First-principles data

Ge1 Si1 (space group P-3m1); LDA; energy relative to the zinc blende structure 12.74 meV/atom
wurtzite MgSe (space group P63mc); HSE06 (remark: doubtful: it includes the strain energy of another functional's geometry); energy relative to the zinc blende structure -5.92 meV/atom